BiIn$_{2}$SbTe$_{6}$ [Cm], applied [100]–[010] shear of +2.25% / r2SCAN+D3(BJ) / energy relative to the unstrained cell 0.452 meV/atom / shear stress 0.195 GPa